Calculated properties

Q: What does PBEsol give for Cu₆AuAl in #187 (remark: without LO-TO splitting)?
A: The top optical phonon is 279 cm-1.